Simulation summary

With HSE06, we obtain for a Si atom (bonded to 2 O at 1.62 to 1.63 Å and 2 Ge at 2.36 Å; bonded to the added O; 0.4 Å into the Si0.75Ge0.25 from the Si0.75Ge0.25/SiO2 interface at the channel's lower face) at a Si dangling bond (backed by two Ge and one O) with added OH (charge 0; 0.4 Å into the amorphous SiO2 from the Si0.75Ge0.25/SiO2 interface at the channel's lower face) in a stack of HfO2/SiO2 on Si0.75Ge0.25(001) strained to Si (remark: one small model of the interface; the alloy is an ordered stand-in) a q_IAO(Si) in the ground state of 1.14 e.

Calculations on a Si atom (bonded to 1 H at 1.60 Å, 2 Si at 2.34 Å and 1 Ge at 2.38 Å; bonded to the added H; 7.3 Å into the Si0.75Ge0.25 from the interface) at interstitial H (charge +1; 8.2 Å into the Si0.75Ge0.25 from the interface) in a stack of coherently strained Si on Si0.75Ge0.25(001) with HSE06 (remark: one small model of the interface) yield a q_IAO(Si) in the ground state of 0.24 e.